First-principles data

rutile O2Sn, defect pair of Al at the Sn position and Al at the Sn position (AlSn–AlSn), charge -1, spin 1/2, about Cs symmetry, nucleus: Sn with 6 O at 2.06 to 2.09 Å, 4.67 Å from the atom with the most spin; DD-PBE0 on HSE06 geometries (remark: the isotropic part lacks core polarization); isotropic ¹¹⁹Sn hyperfine coupling a: 18.3 MHz; axial ¹¹⁹Sn hyperfine coupling b (A∥ = a + 2b): 0.49 MHz